Relaxed structures from a DFT study of these cases:
- an O vacancy with added 2 F near the interface of amorphous HfO2 on amorphous SiO2
- an O vacancy near the interface of amorphous HfO2 on amorphous SiO2

They can include metastable forms and reference structures, such as a clean host or a free molecule. Learned potentials proposed many of the starting structures, and made any amorphous part.

A periodic cell (F2Hf40O149Si35, charge +1, net moment 1 μB), relaxed in r2SCAN:
226
Lattice="11 0 0 0 11 0 0 0 24.3671" pbc="T T T"
O 7.021 3.664 0.115
Hf 8.043 7.341 0.148
Si 8.002 2.353 0.19
Hf 3.276 10.726 0.227
O 0.763 8.652 0.469
O 1.216 3.253 0.6
O 7.038 1.211 0.908
Hf 4.343 7.591 0.923
O 9.327 2.791 1.069
Hf 10.601 4.622 1.122
O 1.577 0.236 1.264
O 6.262 8.011 1.293
Hf 10.796 10.269 1.263
O 8.749 5.743 1.373
O 9.05 8.677 1.429
Hf 7.288 10.061 1.5
O 3.956 0.841 1.868
O 3.372 9.226 1.901
O 9.081 0.136 1.973
Hf 2.22 2.072 2.089
O 0.643 5.866 2.328
O 4.16 3.321 2.48
O 3.444 6.682 2.497
Hf 5.663 1.916 2.638
O 7.402 2.936 2.927
O 5.838 10.781 2.904
O 0.258 1.546 2.964
O 0.253 9.099 2.966
Hf 9.304 1.872 3.098
Hf 7.878 4.899 3.065
O 9.831 4.122 3.216
Hf 1.687 7.635 3.267
O 7.636 9.235 3.36
O 1.676 3.518 3.542
O 5.946 5.456 3.488
Hf 9.391 8.295 3.474
Hf 3.727 10.426 3.507
Hf 3.974 5.006 3.634
O 2.564 0.974 3.924
O 8.301 6.652 4.113
Hf 0.378 5.023 4.319
O 8.263 0.607 4.397
O 10.953 7.118 4.489
O 2.78 8.757 4.519
O 5.445 1.69 4.603
O 2.229 5.963 4.651
Hf 6.688 10.213 4.851
Hf 1.151 1.934 5.007
O 10.057 2.324 5.162
O 4.693 10.237 5.231
O 3.941 3.911 5.34
O 7.625 4.427 5.292
Hf 6.643 6.325 5.44
O 6.193 8.272 5.373
O 9.353 9.014 5.404
O 0.346 0.111 5.639
O 4.596 6.318 5.613
O 1.313 3.871 5.896
O 10.182 5.293 5.983
Hf 9.283 0.318 6.119
Hf 4.207 8.41 6.167
Hf 4.554 2.209 6.316
Hf 9.911 7.295 6.377
Hf 9.024 3.626 6.461
O 2.545 1.674 6.569
Hf 2.893 5.239 6.632
O 7.374 10.661 6.713
O 7.978 6.734 6.993
O 8.525 1.815 7.22
O 0.584 8.008 7.205
Hf 0.942 10.033 7.181
O 2.902 9.803 7.287
O 5.006 0.616 7.538
O 3.229 7.074 7.495
O 6.075 2.884 7.58
O 0.128 3.131 7.726
O 9.901 10.247 7.779
O 3.541 3.713 7.944
O 5.174 8.739 7.92
O 1.337 5.523 8.004
Hf 6.903 0.968 8.269
O 8.902 4.391 8.271
O 5.729 5.745 8.393
O 0.941 0.508 8.533
Hf 1.913 2.271 8.458
Hf 4.111 10.392 8.926
Hf 7.765 6.014 8.954
Hf 1.787 7.364 8.957
Hf 10.798 4.689 9.115
O 9.77 6.596 9.111
Hf 5.283 3.886 9.212
Hf 4.923 7.425 9.403
O 3.364 1.305 9.477
O 3.224 8.653 9.637
O 6.174 10.432 9.56
O 8.53 1.04 9.742
O 0.474 8.903 9.661
Hf 10.23 10.765 9.737
O 6.993 7.627 9.858
O 3.417 6.135 10.025
O 6 2.096 10.105
O 7.086 4.436 10.147
O 1.355 3.516 10.174
O 0.869 6.149 10.498
O 9.818 3.675 10.675
O 9.099 9.344 10.762
Hf 7.959 2.699 10.934
O 4.029 3.731 10.898
Hf 10.345 7.652 10.877
O 0.289 0.822 10.981
Hf 7.095 9.451 11.039
O 3.944 10.643 11.246
O 5.165 8.388 11.305
Hf 4.19 1.72 11.365
Hf 2.522 5.049 11.419
Hf 0.19 2.589 11.738
O 8.917 6.633 11.906
O 7.119 0.133 12.125
Si 4.201 9.358 12.196
F 9.38 1.898 12.339
O 2.366 2.011 12.32
O 0.372 7.854 12.521
O 7.101 2.723 12.681
O 0.883 4.187 12.978
O 3.372 5.844 13.021
O 7.263 8.276 13.026
O 2.944 8.695 12.969
O 5 1.411 13.126
Si 6.613 1.258 13.201
Si 8.372 7.083 13.339
O 5.197 9.749 13.447
Si 2.044 1.434 13.792
F 0.434 1.72 13.823
O 2.113 10.876 13.949
Si 0.071 7.614 14.074
O 7.669 5.918 14.206
Si 6.117 8.652 14.185
O 9.556 4.154 14.265
O 9.474 7.819 14.281
Si 2.35 9.339 14.346
Si 0.148 4.567 14.412
Si 4.243 6.022 14.366
O 5.297 7.284 14.362
O 4.995 4.603 14.622
O 0.424 6.137 14.6
O 7.204 0.893 14.653
O 2.762 2.262 14.921
O 0.981 8.682 14.869
Si 8.335 4.78 15.16
O 6.961 9.35 15.383
O 3.395 9.286 15.574
O 3.395 6.31 15.736
O 0.627 3.841 15.771
O 7.157 3.847 15.791
Si 7.549 10.841 15.807
Si 5.54 3.934 16
O 9.123 10.953 16.219
O 4.898 2.472 16.333
Si 3.348 2.03 16.421
O 9.122 5.442 16.408
O 3.02 0.52 16.85
O 0.227 1.444 16.848
Si 3.313 9.954 17.048
Si 0.816 2.957 17.109
O 6.798 0.272 17.161
O 4.99 4.859 17.232
Si 4.114 6.235 17.196
Si 9.915 0.679 17.448
O 2.417 2.935 17.388
O 5.211 7.401 17.448
O 4.693 9.896 17.799
Si 8.867 5.747 17.966
O 2.303 9.103 17.973
O 7.526 6.569 18.115
O 9.074 1.843 18.236
O 2.998 6.499 18.338
Si 6.105 10.384 18.294
O 0.079 3.513 18.443
O 10.108 6.607 18.512
Si 6.359 7.519 18.587
O 6.932 9.034 18.633
O 10.268 10.581 18.588
O 8.639 4.382 18.794
Si 2.53 7.899 19.049
Si 9.616 3.138 19.06
O 5.908 0.274 19.603
O 1.138 7.648 19.757
Si 10.601 7.258 19.895
O 5.835 7.056 20.053
Si 9.836 10.223 20.114
O 3.594 8.361 20.201
O 9.796 8.617 20.27
O 8.381 10.812 20.484
O 9.634 2.891 20.674
Si 6.975 0.547 20.763
O 7.153 2.138 20.852
O 10.422 6.16 21.082
Si 4.683 7.539 21.086
O 10.909 10.91 21.125
Si 8.338 2.884 21.652
O 3.907 6.276 21.736
O 6.321 0.005 22.129
O 7.809 4.352 22.064
O 5.404 8.501 22.207
Si 0.421 0.316 22.595
O 0.975 1.858 22.615
Si 10.672 6.549 22.636
O 1.046 7.471 22.55
O 5.188 4.217 22.701
O 2.586 4.096 22.804
Si 3.86 5.135 22.901
O 1.725 10.26 22.922
O 8.552 2.056 23.049
Si 6.114 9.707 23.032
Si 6.668 4.625 23.195
O 9.438 7.409 23.171
Si 1.964 2.783 23.529
Si 1.6 8.639 23.481
O 6.724 6.158 23.624
O 10.834 5.303 23.668
O 3.182 8.588 23.846
O 7.491 9.308 23.8
O 10.414 10.979 23.785
O 3.085 1.759 24.11
O 3.913 5.91 24.314
O 5.23 10.182 24.329

A periodic cell (F2Hf40O149Si35, charge +1, net moment 1 μB), relaxed in r2SCAN:
226
Lattice="11 0 0 0 11 0 0 0 24.3671" pbc="T T T"
O 7.005 3.69 0.102
Si 7.97 2.373 0.194
Hf 8.023 7.355 0.151
Hf 3.274 10.753 0.222
O 0.756 8.697 0.505
O 1.2 3.261 0.603
O 7.005 1.244 0.929
Hf 4.324 7.604 0.916
O 9.295 2.805 1.077
Hf 10.576 4.622 1.129
O 1.587 0.261 1.256
O 6.239 8.014 1.273
Hf 10.786 10.337 1.302
O 8.727 5.804 1.45
O 9.027 8.713 1.409
Hf 7.25 10.078 1.49
O 3.949 0.872 1.877
O 3.361 9.245 1.901
O 9.028 0.145 1.976
Hf 2.203 2.082 2.093
O 0.657 5.844 2.303
O 4.149 3.36 2.522
O 3.441 6.696 2.496
Hf 5.641 1.945 2.683
O 0.202 1.491 2.931
O 5.811 10.791 2.925
O 7.373 2.991 2.958
O 0.22 9.129 2.97
Hf 9.257 1.88 3.098
O 9.818 4.122 3.224
Hf 7.884 4.947 3.157
Hf 1.657 7.652 3.234
O 7.568 9.192 3.331
Hf 9.349 8.304 3.426
O 1.599 3.469 3.548
Hf 3.716 10.435 3.505
O 5.967 5.505 3.574
Hf 4.003 5.063 3.67
O 2.526 0.963 3.92
Hf 0.38 5.015 4.302
O 8.33 6.672 4.267
O 8.197 0.609 4.38
O 10.934 7.118 4.408
O 2.751 8.752 4.51
O 5.392 1.695 4.634
O 2.211 5.96 4.641
Hf 6.662 10.167 4.855
Hf 1.118 1.909 5.008
O 10.021 2.304 5.162
O 4.667 10.208 5.242
O 3.898 3.895 5.344
O 9.307 9.071 5.336
O 7.627 4.431 5.367
O 6.168 8.226 5.419
O 0.289 0.101 5.621
O 4.544 6.3 5.599
Hf 6.61 6.281 5.606
O 1.29 3.855 5.89
O 10.192 5.292 5.962
Hf 9.214 0.33 6.103
Hf 9.855 7.3 6.245
Hf 4.167 8.384 6.152
Hf 4.509 2.209 6.358
Hf 9.059 3.619 6.496
O 2.492 1.643 6.582
Hf 2.859 5.208 6.628
O 7.312 10.683 6.707
O 8.047 6.787 7.045
O 0.503 8.008 7.137
O 8.467 1.829 7.222
Hf 0.849 10.046 7.179
O 2.799 9.706 7.373
O 3.228 7.036 7.492
O 4.934 0.589 7.571
O 5.993 2.894 7.625
O 0.112 3.151 7.741
O 9.824 10.246 7.762
O 5.133 8.739 7.905
O 3.491 3.686 7.952
O 1.313 5.541 7.994
O 5.853 5.756 8.199
Hf 6.83 0.997 8.286
O 8.92 4.391 8.305
O 0.832 0.539 8.5
Hf 1.884 2.245 8.479
Hf 1.716 7.435 8.821
Hf 4.073 10.319 8.947
Hf 7.815 6.015 8.979
Hf 10.819 4.689 9.148
O 9.82 6.553 9.245
Hf 5.205 3.989 9.272
Hf 4.97 7.373 9.371
O 3.285 1.216 9.492
O 0.458 8.96 9.59
O 6.144 10.424 9.578
O 8.481 1.075 9.741
O 3.234 8.479 9.689
Hf 10.162 10.809 9.715
O 7.014 7.628 9.844
O 3.831 5.795 9.974
O 5.961 2.124 10.104
O 1.349 3.534 10.191
O 7.029 4.489 10.177
O 1.076 6.257 10.478
O 9.808 3.698 10.708
O 9.108 9.348 10.766
O 0.255 0.84 10.949
Hf 7.926 2.733 10.935
Hf 10.41 7.705 10.902
O 3.99 3.6 10.973
Hf 7.091 9.436 11.044
O 3.908 10.544 11.234
O 5.19 8.328 11.303
Hf 4.178 1.629 11.361
Hf 2.602 5.035 11.392
Hf 0.178 2.585 11.758
O 8.994 6.66 11.928
O 7.125 0.12 12.12
Si 4.209 9.279 12.196
O 2.343 1.918 12.314
F 9.357 1.9 12.331
O 0.395 7.91 12.564
O 7.078 2.714 12.682
O 0.917 4.154 12.992
O 3.411 5.846 12.995
O 7.3 8.267 13.031
O 2.97 8.635 13.011
O 4.996 1.355 13.126
Si 6.61 1.238 13.197
Si 8.418 7.086 13.355
O 5.219 9.712 13.422
Si 2.027 1.378 13.795
F 0.416 1.68 13.829
O 2.094 10.822 13.973
Si 0.095 7.609 14.11
O 7.707 5.905 14.193
Si 6.143 8.634 14.182
O 9.576 4.129 14.272
O 9.499 7.817 14.325
Si 0.17 4.543 14.416
Si 4.269 6.013 14.353
O 5.334 7.261 14.362
Si 2.38 9.297 14.38
O 7.217 0.882 14.646
O 5.006 4.587 14.606
O 0.438 6.114 14.584
O 2.749 2.221 14.914
O 1.027 8.63 14.937
Si 8.355 4.766 15.159
O 6.971 9.34 15.383
O 3.447 9.276 15.59
O 3.411 6.305 15.715
O 0.638 3.832 15.785
O 7.166 3.84 15.783
Si 7.546 10.835 15.809
Si 5.548 3.924 15.988
O 9.114 10.947 16.24
O 4.9 2.464 16.313
Si 3.352 2.013 16.41
O 9.13 5.431 16.412
O 3.039 0.506 16.856
O 0.229 1.432 16.857
O 6.764 0.266 17.145
Si 0.825 2.942 17.119
Si 3.323 9.942 17.063
O 4.996 4.852 17.216
Si 4.123 6.231 17.181
O 2.428 2.918 17.385
O 5.222 7.395 17.436
Si 9.916 0.673 17.462
O 4.678 9.875 17.859
Si 8.871 5.74 17.97
O 2.287 9.09 17.96
O 7.526 6.555 18.122
O 9.076 1.837 18.25
O 3.004 6.496 18.32
Si 6.104 10.377 18.297
O 0.091 3.498 18.456
O 10.106 6.606 18.519
Si 6.365 7.519 18.582
O 6.947 9.031 18.617
O 10.27 10.578 18.604
O 8.651 4.375 18.799
Si 2.527 7.89 19.038
Si 9.626 3.132 19.072
O 5.92 0.275 19.602
O 1.144 7.625 19.759
Si 10.604 7.253 19.902
O 5.834 7.073 20.05
Si 9.836 10.222 20.129
O 3.587 8.365 20.186
O 9.807 8.616 20.282
O 8.377 10.801 20.499
O 9.638 2.89 20.687
Si 6.977 0.55 20.767
O 7.159 2.14 20.845
O 10.421 6.162 21.095
Si 4.674 7.552 21.079
O 10.898 10.918 21.144
Si 8.334 2.889 21.656
O 3.895 6.291 21.727
O 6.306 0.022 22.13
O 7.801 4.36 22.051
O 5.383 8.519 22.203
Si 0.408 0.336 22.61
O 0.965 1.877 22.616
Si 10.652 6.564 22.649
O 1.023 7.489 22.585
O 5.176 4.233 22.684
O 2.57 4.117 22.805
Si 3.849 5.15 22.892
O 1.711 10.281 22.935
Si 6.1 9.72 23.028
O 8.529 2.065 23.058
Si 6.657 4.64 23.177
O 9.416 7.427 23.172
Si 1.955 2.801 23.53
Si 1.578 8.665 23.507
O 6.723 6.173 23.602
O 10.79 5.314 23.681
O 10.406 0.013 23.808
O 3.166 8.611 23.85
O 7.476 9.319 23.794
O 3.084 1.781 24.102
O 3.906 5.925 24.305
O 5.228 10.2 24.336

A periodic cell (F2Hf40O149Si35, charge +2), relaxed in r2SCAN:
226
Lattice="11 0 0 0 11 0 0 0 24.3671" pbc="T T T"
O 6.987 3.69 0.106
Hf 7.99 7.364 0.111
Si 7.946 2.366 0.181
Hf 3.237 10.745 0.236
O 0.725 8.668 0.492
O 1.176 3.263 0.632
O 6.98 1.239 0.924
Hf 4.284 7.578 0.945
O 9.274 2.8 1.068
Hf 10.536 4.619 1.102
O 1.535 0.254 1.272
O 6.197 8.016 1.278
Hf 10.747 10.3 1.264
O 8.698 5.785 1.392
O 8.991 8.701 1.407
Hf 7.218 10.075 1.483
O 3.897 0.855 1.903
O 3.309 9.22 1.932
O 9.012 0.14 1.969
Hf 2.152 2.069 2.123
O 0.609 5.823 2.338
O 4.092 3.336 2.54
O 3.372 6.67 2.532
Hf 5.606 1.933 2.663
O 7.336 2.975 2.939
O 5.776 10.79 2.922
O 0.186 1.518 2.967
O 0.192 9.118 2.965
Hf 9.237 1.877 3.084
Hf 7.821 4.938 3.064
O 9.758 4.12 3.209
Hf 1.622 7.665 3.264
O 7.55 9.222 3.34
Hf 9.311 8.304 3.422
O 5.907 5.494 3.526
Hf 3.684 10.422 3.517
O 1.587 3.458 3.675
Hf 3.948 5.033 3.682
O 2.49 0.937 3.945
O 8.265 6.659 4.176
Hf 0.321 5 4.278
O 8.192 0.619 4.391
O 10.907 7.121 4.423
O 2.728 8.732 4.549
O 5.4 1.685 4.63
O 2.155 5.893 4.733
Hf 6.635 10.209 4.851
Hf 1.099 1.875 5.043
O 9.997 2.33 5.16
O 7.531 4.428 5.324
O 9.274 9.047 5.348
O 4.634 10.23 5.265
O 3.874 3.893 5.382
O 6.149 8.263 5.413
Hf 6.601 6.311 5.527
O 0.267 0.078 5.639
O 4.532 6.321 5.588
O 10.127 5.288 5.912
Hf 9.2 0.33 6.118
O 1.156 3.774 6.173
Hf 4.172 8.402 6.168
Hf 9.873 7.319 6.258
Hf 4.53 2.201 6.35
Hf 8.96 3.64 6.417
O 2.521 1.621 6.595
Hf 2.889 5.243 6.655
O 7.296 10.714 6.709
O 8.037 6.76 7.002
O 0.518 8.042 7.133
O 8.505 1.845 7.247
Hf 0.833 10.083 7.24
O 0.342 3.316 7.33
O 3.289 7.035 7.543
O 2.776 9.692 7.457
O 4.937 0.605 7.608
O 6.016 2.901 7.624
O 9.801 10.231 7.782
O 5.152 8.749 7.922
O 3.508 3.693 7.98
O 1.312 5.605 7.972
O 5.857 5.747 8.218
Hf 6.841 1.013 8.303
O 9.03 4.39 8.258
O 0.713 0.694 8.461
Hf 1.997 2.222 8.526
Hf 1.746 7.496 8.821
Hf 7.828 6.01 8.939
Hf 4.129 10.294 8.985
Hf 10.851 4.782 9.139
O 9.834 6.587 9.233
Hf 5.217 3.992 9.29
Hf 4.999 7.357 9.379
O 3.295 1.176 9.522
O 0.488 9.016 9.573
O 6.191 10.427 9.588
O 3.267 8.469 9.736
Hf 10.138 10.848 9.731
O 8.489 1.11 9.755
O 7.051 7.61 9.831
O 3.872 5.784 10.004
O 5.965 2.134 10.12
O 1.329 3.518 10.098
O 7.074 4.484 10.147
O 1.084 6.267 10.457
O 9.84 3.715 10.675
O 9.124 9.364 10.776
Hf 7.948 2.757 10.948
Hf 10.431 7.74 10.909
O 0.275 0.825 10.964
O 3.971 3.583 10.974
Hf 7.111 9.43 11.072
O 3.964 10.542 11.246
O 5.229 8.318 11.304
Hf 4.215 1.623 11.407
Hf 2.626 5.046 11.418
Hf 0.197 2.589 11.736
O 9.036 6.674 11.918
O 7.155 0.126 12.123
Si 4.245 9.265 12.205
O 2.361 1.911 12.308
F 9.382 1.927 12.324
O 0.42 7.935 12.559
O 7.099 2.718 12.691
O 0.949 4.16 12.958
O 3.443 5.856 12.993
O 7.333 8.261 13.034
O 3 8.632 13.011
Si 6.65 1.238 13.215
O 5.031 1.354 13.156
Si 8.451 7.077 13.352
O 5.263 9.703 13.419
Si 2.03 1.373 13.792
F 0.425 1.696 13.813
O 2.089 10.813 13.951
Si 0.125 7.609 14.108
O 7.731 5.889 14.167
Si 6.18 8.627 14.195
O 9.606 4.131 14.251
O 9.53 7.804 14.325
Si 0.199 4.54 14.398
Si 4.298 6.013 14.362
O 5.367 7.256 14.366
Si 2.402 9.299 14.379
O 0.481 6.11 14.549
O 5.023 4.58 14.597
O 7.258 0.874 14.655
O 2.765 2.208 14.906
O 1.058 8.621 14.94
Si 8.377 4.755 15.145
O 7.008 9.333 15.389
O 3.477 9.292 15.577
O 3.429 6.304 15.711
O 0.666 3.83 15.766
O 7.185 3.83 15.763
Si 7.585 10.826 15.822
Si 5.567 3.914 15.981
O 9.152 10.942 16.238
O 4.918 2.454 16.299
Si 3.368 2.008 16.408
O 9.141 5.43 16.398
O 3.045 0.504 16.858
O 0.253 1.437 16.852
Si 0.846 2.949 17.112
Si 3.341 9.94 17.06
O 6.803 0.251 17.157
O 5.012 4.844 17.205
Si 4.128 6.217 17.185
O 2.449 2.926 17.374
Si 9.945 0.673 17.463
O 5.212 7.389 17.457
O 4.698 9.878 17.849
O 2.307 9.071 17.939
Si 8.87 5.738 17.957
O 7.513 6.535 18.109
O 9.102 1.835 18.248
O 2.996 6.469 18.314
Si 6.123 10.365 18.302
O 0.107 3.507 18.445
O 10.095 6.619 18.502
Si 6.365 7.503 18.594
O 6.954 9.014 18.631
O 10.289 10.575 18.603
O 8.662 4.373 18.786
Si 2.527 7.872 19.022
Si 9.643 3.136 19.066
O 5.927 0.263 19.603
O 1.141 7.623 19.742
Si 10.599 7.257 19.886
O 5.838 7.058 20.068
Si 9.843 10.223 20.125
O 3.585 8.344 20.174
O 9.809 8.618 20.283
O 8.388 10.807 20.504
O 9.643 2.901 20.685
Si 6.983 0.552 20.764
O 7.16 2.144 20.832
O 10.412 6.161 21.077
Si 4.667 7.544 21.08
O 10.913 10.917 21.136
Si 8.332 2.893 21.643
O 3.887 6.293 21.753
O 6.308 0.035 22.133
O 7.79 4.359 22.053
O 5.357 8.533 22.2
Si 0.399 0.332 22.606
O 0.946 1.874 22.643
Si 10.643 6.56 22.628
O 1.016 7.484 22.569
O 5.157 4.219 22.689
O 2.552 4.113 22.831
Si 3.836 5.142 22.905
Si 6.066 9.737 23.023
O 1.702 10.276 22.953
O 8.514 2.066 23.05
Si 6.639 4.633 23.17
O 9.406 7.418 23.163
Si 1.566 8.65 23.504
Si 1.935 2.799 23.554
O 6.693 6.17 23.591
O 10.787 5.312 23.667
O 7.439 9.323 23.798
O 10.379 10.993 23.787
O 3.148 8.595 23.876
O 3.055 1.775 24.137
O 3.894 5.904 24.33
O 5.195 10.224 24.332

A periodic cell (F2Hf40O149Si35, charge +3, net moment 1 μB), relaxed in r2SCAN:
226
Lattice="11 0 0 0 11 0 0 0 24.3671" pbc="T T T"
O 7.021 3.691 0.101
Hf 8.044 7.37 0.113
Si 7.998 2.383 0.176
Hf 3.277 10.75 0.229
O 0.794 8.675 0.501
O 1.204 3.288 0.606
O 7.042 1.251 0.937
Hf 4.358 7.62 0.895
O 9.317 2.82 1.074
Hf 10.599 4.649 1.104
Hf 10.797 10.305 1.248
O 1.584 0.268 1.281
O 6.269 8.034 1.276
O 8.743 5.808 1.417
O 9.054 8.718 1.404
Hf 7.269 10.075 1.478
O 3.973 0.874 1.876
O 3.359 9.257 1.921
O 9.076 0.148 1.987
Hf 2.237 2.102 2.057
O 0.663 5.897 2.296
O 4.188 3.377 2.478
O 3.46 6.718 2.481
Hf 5.674 1.961 2.622
O 5.827 10.795 2.933
O 0.244 1.591 2.965
O 7.399 3.007 2.955
O 0.246 9.159 2.971
Hf 9.271 1.895 3.07
Hf 7.902 4.968 3.098
O 9.834 4.153 3.228
Hf 1.698 7.701 3.21
O 7.59 9.205 3.329
Hf 9.38 8.337 3.421
O 1.687 3.551 3.538
O 5.978 5.522 3.55
Hf 3.746 10.466 3.51
Hf 4.005 5.077 3.61
O 2.559 0.998 3.915
O 8.348 6.684 4.235
Hf 0.396 5.074 4.264
O 8.202 0.624 4.382
O 10.957 7.163 4.421
O 2.8 8.78 4.522
O 5.411 1.728 4.589
O 2.239 6.006 4.633
Hf 6.689 10.188 4.838
Hf 1.109 1.932 4.952
O 10.014 2.302 5.157
O 3.952 3.938 5.328
O 4.686 10.279 5.297
O 7.605 4.443 5.378
O 6.171 8.268 5.418
O 9.304 9.102 5.355
Hf 6.624 6.307 5.539
O 0.312 0.139 5.647
O 4.561 6.344 5.593
O 1.327 3.878 5.806
O 10.214 5.305 5.952
Hf 9.238 0.363 6.087
Hf 4.186 8.413 6.149
Hf 9.872 7.318 6.238
Hf 4.493 2.248 6.253
Hf 9.063 3.645 6.446
O 2.52 1.657 6.551
Hf 2.894 5.256 6.591
O 7.3 10.705 6.734
O 8.048 6.793 7.017
O 0.512 8.058 7.135
O 8.463 1.859 7.208
Hf 0.871 10.088 7.206
O 2.813 9.694 7.409
O 4.927 0.534 7.537
O 3.292 7.043 7.535
O 5.924 2.777 7.665
O 0.177 3.123 7.752
O 9.86 10.345 7.785
O 3.496 3.726 7.932
O 1.322 5.572 7.933
O 5.147 8.775 7.94
O 5.859 5.725 8.206
Hf 6.906 0.986 8.303
O 8.942 4.379 8.278
Hf 1.914 2.269 8.43
O 0.958 0.513 8.623
Hf 1.711 7.441 8.792
Hf 7.847 6.012 8.934
Hf 4.059 10.229 9.018
Hf 10.856 4.674 9.095
O 9.849 6.552 9.201
Hf 5.189 3.998 9.28
O 3.478 1.24 9.389
Hf 4.976 7.332 9.352
O 0.47 8.968 9.604
O 6.162 10.451 9.612
O 8.513 1.132 9.731
O 3.229 8.449 9.722
O 7.017 7.608 9.82
Hf 10.215 10.779 9.758
O 3.871 5.763 9.995
O 6.013 2.153 10.165
O 1.37 3.51 10.189
O 7.057 4.486 10.159
O 1.097 6.239 10.442
O 9.828 3.709 10.666
O 9.12 9.313 10.73
Hf 7.971 2.763 10.866
Hf 10.429 7.666 10.9
O 3.992 3.589 10.98
Hf 7.112 9.367 11.028
O 0.154 0.834 11.082
Hf 4.197 1.634 11.314
O 5.193 8.335 11.279
O 3.894 10.551 11.255
Hf 2.603 5.044 11.418
Hf 0.188 2.635 11.761
O 8.989 6.648 11.899
O 7.282 0.068 12.116
Si 4.223 9.271 12.204
O 2.378 1.899 12.291
F 9.274 2.076 12.397
O 0.426 7.853 12.55
O 7.085 2.664 12.76
O 0.943 4.173 12.986
O 3.428 5.842 13
O 7.311 8.256 13.012
O 3 8.622 13.019
O 5.17 1.422 13.068
Si 6.751 1.088 13.224
Si 8.43 7.07 13.34
O 5.273 9.742 13.395
Si 2.031 1.369 13.779
F 0.428 1.702 13.807
O 2.098 10.81 13.929
Si 0.117 7.596 14.108
O 7.717 5.896 14.178
Si 6.169 8.633 14.181
O 9.602 4.151 14.263
O 5.335 7.278 14.334
O 9.518 7.805 14.293
Si 0.197 4.548 14.432
Si 4.289 6.012 14.363
Si 2.389 9.296 14.38
O 5.044 4.593 14.596
O 0.475 6.114 14.604
O 7.31 0.82 14.679
O 2.801 2.194 14.876
O 1.031 8.639 14.921
Si 8.382 4.779 15.167
O 7.013 9.309 15.382
O 3.471 9.285 15.568
O 3.438 6.302 15.722
O 0.668 3.805 15.772
O 7.2 3.837 15.77
Si 7.638 10.769 15.859
Si 5.58 3.919 15.982
O 9.206 10.894 16.245
O 4.945 2.446 16.271
Si 3.395 2.003 16.388
O 9.16 5.454 16.403
O 3.071 0.503 16.839
O 0.294 1.412 16.853
Si 0.875 2.928 17.119
Si 3.363 9.94 17.053
O 6.863 0.229 17.178
O 5.014 4.832 17.21
Si 4.144 6.214 17.196
O 2.482 2.925 17.351
Si 9.988 0.65 17.47
O 5.244 7.374 17.455
O 4.74 9.876 17.803
O 2.336 9.083 17.946
Si 8.903 5.737 17.971
O 7.541 6.522 18.128
O 9.139 1.819 18.238
O 3.02 6.481 18.327
Si 6.148 10.353 18.314
O 0.147 3.483 18.454
O 10.129 6.619 18.509
Si 6.389 7.489 18.602
O 6.974 9.001 18.643
O 10.324 10.556 18.612
O 8.703 4.358 18.776
Si 2.557 7.887 19.033
Si 9.677 3.118 19.062
O 5.939 0.254 19.61
O 1.169 7.645 19.753
Si 10.63 7.262 19.891
O 5.861 7.048 20.073
Si 9.864 10.216 20.132
O 3.623 8.366 20.175
O 9.827 8.613 20.297
O 8.407 10.807 20.497
O 9.672 2.887 20.681
Si 7.004 0.554 20.764
O 7.185 2.145 20.833
O 10.451 6.162 21.079
Si 4.698 7.555 21.081
O 10.935 10.919 21.136
Si 8.363 2.892 21.638
O 3.906 6.31 21.746
O 7.829 4.361 22.05
O 6.335 0.042 22.139
O 5.404 8.528 22.209
Si 0.434 0.346 22.595
O 0.992 1.885 22.62
Si 10.683 6.572 22.624
O 1.057 7.494 22.567
O 5.196 4.239 22.681
O 2.591 4.131 22.817
Si 3.875 5.16 22.895
O 8.557 2.069 23.049
Si 6.113 9.738 23.023
O 1.736 10.292 22.95
Si 6.68 4.641 23.166
O 9.456 7.441 23.162
Si 1.964 2.822 23.532
Si 1.608 8.663 23.492
O 6.747 6.176 23.599
O 10.82 5.326 23.667
O 10.421 0.016 23.785
O 7.493 9.337 23.796
O 3.193 8.623 23.852
O 3.074 1.809 24.165
O 3.946 5.931 24.316
O 5.24 10.209 24.342
